formula  symmetry  system  method  calculated Eg (direct) [eV]
(11-20)-oriented hexagonal NaBeAs surface  P63/mmc  7.6 Å thick  HSEsol  2.301